With PET-OMat-S (machine-learned potential), we obtain for ordered Hf0.5Ti0.5S0.5Se1.5 (C2/m) (remark: doubtful: it includes the strain energy of another functional's geometry) an energy of formation of -1.27 eV/atom.
Calculations on BaMgNa2O8P2 (P-3) with MACE-MPA-0+D3(BJ) (machine-learned potential) yield an energy of formation of -2.81 eV/atom.
Calculations on Mg3CoSi2O8 (Pmc21) with DFT (PBEsol) yield an energy of formation of -2.56 eV/atom.
Calculations on In6N5P (P3m1) with PET-OMat-S (machine-learned potential) yield an energy of formation of 0.07 eV/atom.